First-principles data

At the r2SCAN level, WCe2C2 (P4_2/mnm) shows a calculated band gap of 0.00 eV.